## MgCd2Zn2S5 (C2/m)
MACE-MPA-0 (machine-learned potential) results
remark: without LO-TO splitting
highest phonon wavenumber at q = 0 (without LO–TO splitting): 278 1/cm